First-principles data

HSE predicts that ThS₂ (P6₃mc) has a theoretical band gap of 3.56 eV.

DD-r2SCANH with spin-orbit coupling gives Ba₂HfS₄ (I4/mmm) a theoretical band gap of 2.04 eV.

HSE predicts that CaYO₂(NO₂) (Cm) has a theoretical band gap of 3.95 eV.

HSE predicts that BaHgO₂ (P-31m) has a theoretical band gap of 3.40 eV.